DFT results

LDA run on Ti2LaSi2C (P4/mmm) (remark: without LO-TO splitting) finished: highest zone-center phonon frequency = 621 cm⁻¹
optB88-vdW run on La4Sb2S3 (P-3m1) (remark: doubtful: the gap is so narrow that the bands may be inverted) finished: hole mass (harmonic mean over directions) = 0.353 m_e